First-principles data

Compound & Symmetry & System & Functional & Remark & Result \\
\hline
GeO$_4$Sn & No. 13 & (100) biaxial strain, ε$_∥$ = -3.6%, ε$_⊥$ = 0 & DFT-r2SCAN & - & E$_{strained}$ − E$_{unstrained}$ 47.27 meV atom⁻¹; direction-averaged in-plane stress σ$_{ip}$ (positive for tension) -21.71 GPa \\
Cd$_5$S$_6$Zn & No. 156 & biaxially strained by +0.5% in the (0001) plane & DFT-PBEsol & - & E$_{strained}$ − E$_{unstrained}$ 0.358 meV atom⁻¹; direction-averaged in-plane stress σ$_{ip}$ (positive for tension) 0.484 GPa \\
NbP & No. 109 & (110) biaxial strain, ε$_∥$ = +3%, ε$_⊥$ = 0 & DFT-PBEsol & - & E$_{strained}$ − E$_{unstrained}$ 40.34 meV atom⁻¹; direction-averaged in-plane stress σ$_{ip}$ (positive for tension) 12.79 GPa \\
Y2SiGeO7 & Cm & -2% uniaxial strain along [010] & MACE-MPA-0 (machine-learned potential) & - & E$_{strained}$ − E$_{unstrained}$ 1.482 meV atom⁻¹; axial stress under uniaxial loading (tensile positive) -1.681 GPa \\
CuFeY & No. 74 & biaxially strained by -2% in the (001) plane & CHGNet 0.3.0 (machine-learned potential) & - & E$_{strained}$ − E$_{unstrained}$ 3.220 meV atom⁻¹; direction-averaged in-plane stress σ$_{ip}$ (positive for tension) -1.601 GPa \\
FeNiPt$_2$ & No. 65 & biaxially strained by +2% in the (001) plane & DFT-PBEsol & doubtful & E$_{strained}$ − E$_{unstrained}$ 13.46 meV atom⁻¹ \\
Al$_2$BiLaO$_6$ & No. 132 & uniaxially strained by +1% along [100] & PET-OMat-S+D3(BJ) (machine-learned potential) & - & E$_{strained}$ − E$_{unstrained}$ 0.989 meV atom⁻¹; axial stress under uniaxial loading (tensile positive) 2.888 GPa \\
CoPdSi2 & P21/m & +2.4% shear strain between [100] and [010] & SevenNet-l3i5 (machine-learned potential) & - & E$_{strained}$ − E$_{unstrained}$ 1.172 meV atom⁻¹; τ 1.165 GPa \\
O$_4$SZn$_2$ & No. 13 & biaxially strained by +0.75% in the (001) plane & MACE-MPA-0+D3(BJ) (machine-learned potential) & - & E$_{strained}$ − E$_{unstrained}$ 0.155 meV atom⁻¹; direction-averaged in-plane stress σ$_{ip}$ (positive for tension) 0.237 GPa \\
Fe$_4$MnV & No. 187 & biaxially strained by +1.5% in the (0001) plane & MACE-MPA-0 (machine-learned potential) & - & E$_{strained}$ − E$_{unstrained}$ 4.521 meV atom⁻¹; direction-averaged in-plane stress σ$_{ip}$ (positive for tension) 3.918 GPa \\
AuC$_2$GaMn$_6$ & No. 123 & biaxially strained by +1% in the (100) plane & WC & doubtful: it includes the strain energy of another functional's geometry & E$_{strained}$ − E$_{unstrained}$ 7.449 meV atom⁻¹ \\
Ge$_2$SSe$_3$Sn$_2$ & No. 166 & biaxially strained by +0.8% in the (0001) plane & PET-MAD-S 1.6 (machine-learned potential) & - & E$_{strained}$ − E$_{unstrained}$ 0.786 meV atom⁻¹; direction-averaged in-plane stress σ$_{ip}$ (positive for tension) 0.624 GPa \\